First-principles data

crystal & theory & remark & computed lower sheet's gap [eV] & computed upper sheet's gap [eV] \\
\hline
1L-ZrSe$_{2}$/1L-GaSe & HSE06 with r²SCAN's spin-orbit shift & - & 2.983 & 1.075 \\
1L-PbFI/1L-TiNBr & HSE06 with r²SCAN's spin-orbit shift & - & 1.597 & 2.774 \\
1L-WS$_{2}$/1L-WSi$_{2}$N$_{4}$ & HSE06 with r²SCAN's spin-orbit shift & - & 2.730 & 2.044 \\
WSeTe on PtSTe & HSE06 with r²SCAN's spin-orbit shift & - & 1.230 & 1.493 \\
1L-PtSeTe/1L-ZrSSe & HSE06 with r²SCAN's spin-orbit shift & unreliable, as it has next to no gap & 1.376 & 1.131 \\
1L-HgI$_{2}$/1L-In2Se3-tet & HSE06 with r²SCAN's spin-orbit shift & - & 1.504 & 2.560 \\